Computed values

Al₂InPAs₂ in I4̄m2, +0.75% biaxial strain in the (001) plane by DFT-LDA => calculated band gap 1.2 eV